First-principles data

compound, symmetry, case, functional, result
Ba2Mn2Sb2O, P63/mmc, on the lattice of Ba2Mn2Bi2O, PBEsol, density of states within about 0.4 eV of the Fermi energy 0.367 states/eV per atom; spin polarization near the Fermi level -22.87 %; maximum site-projected spin moment 3.547 Bohr magnetons
WReTe4, Pm, -, optB88-vdW, density of states within about 0.4 eV of the Fermi energy 0.488 states/eV per atom
Al4B4N5As3, P3m1, -, WC, density of states within about 0.4 eV of the Fermi energy 0.116 states/eV per atom
Nb2TiZr3N6, Pm, +3% uniaxial strain along [100], PBE, density of states within about 0.4 eV of the Fermi energy 0.390 states/eV per atom; E_strain 10.10 meV per atom; uniaxial normal stress (compression negative) 9.528 GPa